Simulation summary

HSEsol run on InGaZnO4 (IGZO) in No. 10, pair made of a tin-for-indium substitution and a lithium-for-zinc substitution, cation-ordered structure, lowest-energy configuration for each charge state (remark: the pair may not be bound; not checked against measurements) finished: relaxation volume (charge +1, Fermi level at the valence band top) = -1.0 Å³, relaxation volume (charge +1, Fermi level at the conduction band bottom) = 2.7 Å³
r2SCAN+rVV10 run on non-crystalline Si2N2O, reaction Si-O + HF → Si-F + H-O of one molecule with one Si-O bond, final state, one site selected for a low TS, site geometry: d(Si–O) = 1.63 Å, ∠Si–O–Si = 120°, neighbors: 3 O + 1 N (attacked Si), 2 Si (leaving O) (remark: a learned potential made the glass; the attacked bond doesn't fully break) finished: distance from the attacked Si to the leaving O = 1.90 Å, distance from the attacked Si to the molecule's F = 1.63 Å, distance from the molecule's F to the transferred H = 2.33 Å, distance from the leaving O to the transferred H = 0.99 Å
HSE06 on r2SCAN+rVV10 geometries run on antipolar orthorhombic (Pbca) HfO2 with Si on 12.5% of the cation sites, with the dopants clustered on neighbouring sites, no applied stress or strain, modeled with a Hf28Si4O64 cell (remark: not checked against measurements) finished: theoretical band gap (counting any defect levels) = 5.47 eV
a mean-field microkinetic model on rev-vdW-DF2 (worse than guessing on published processes) run on thermal atomic layer deposition of WSi2 from W(CO)6, followed by SiH4 and then H2, on the Si-terminated (112) surface of tetragonal WSi2, doses: 10 Pa for 2 s then 100 Pa for 10 s then 100 Pa for 10 s, with 5 s purges (remark: this model missed its lab check; growth from the precursor alone may be false; the model has no sink for the precursor's carbon, so any that stays limits growth; saturation is unsure, as dense layers rebuild the surface; no growth of WSi2, with solid SiC favoured; that may be false, as this functional puts deposition too far uphill) finished: net Si growth per cycle (100 °C) = 0.00 atoms/nm², net W growth per cycle (100 °C) = 0.00 atoms/nm²